HSE06 gives tetragonal SrCuIn2Sn (I4mm) (at the lattice parameters of SrAgIn2Sn) a theoretical VBM–CBM gap of 0.00 eV.
r2SCAN gives MgCu2SiTe4 (I-42m) an isotropic shear modulus μ (Hill approximation) of 22.79 GPa, an E_VRH of 60.70 GPa, an elastic stiffness coefficient c11 of 85.73 GPa, an elastic stiffness coefficient c12 of 56.37 GPa and an elastic stiffness coefficient c13 of 48.97 GPa.
N12 predicts that Si7Ge5P16 (P1) has a conduction-band effective mass of 0.62 mₑ.
LDA gives hexagonal SrZnOTe (P63mc) a conduction-band effective mass of 0.17 mₑ.
PBEsol gives tetragonal CdPdAu6 (I4/mmm) a volume of 16.9 A^3/atom.
HSE06 gives trigonal MgSnSe2 (P-3m1) a theoretical minimum direct energy gap of 0.858 eV.
r2SCAN gives rhombohedral ordered In0.4Al0.6N (R3m) a lowest ω_opt(Γ) (< 0 if imaginary) of 63.53 cm-1, a mean κ_lat (T = 300 K) of 72.35 W/m·K, a lattice thermal conductivity κ⊥ (normal to c) at 300 K of 90.67 W/m·K and a directionally averaged lattice thermal conductivity at 300 K without isotope scattering of 72.91 W/m·K.
PET-OMat-S (machine-learned potential) gives YZn3Ga4 (P4/mmm) (remark: without LO-TO splitting) a maximum zone-center phonon frequency (no LO-TO splitting) of 254 cm-1.
HSE06 gives cubic Ba2AuCu (Fm-3m) a volume of 32.2 A^3/atom.
PBEsol predicts that ZnCd2Hg3Te6 (P3m1) has a volume of 33.3 A^3/atom.
PBEsol predicts that orthorhombic ZrCoZn (Cmcm) has a bulk modulus B0 of 156 GPa.
r2SCAN gives BeO (P42/mnm) (+3% biaxial strain in the (110) plane) a relative change in the (110) interplanar spacing of -1.490 %.
r2SCAN predicts that CaC2-III (C2/m) has a lowest ω_opt(Γ) (< 0 if imaginary) of 95.26 cm-1, an orientationally averaged electronic relative permittivity εr,∞ of 3.669 and a n∞ (orientational average) of 1.915. Measurements on CaC2 (tetragonal, I4/mmm) find a refractive index of 1.75 (at 589 nm, 298 K).
DD-PBE0 predicts that brownmillerite-type Sr2In2O5 (under biaxial strain of -1.2% in the (100) plane) has a theoretical VBM–CBM gap of 3.06 eV.
r2SCAN predicts that Zn3SnSe4 (I-42m) has a volume of 26.0 A^3/atom.
MS-PBEl gives tetragonal LaTaAs (P4/nmm) a volume of 22.6 A^3/atom.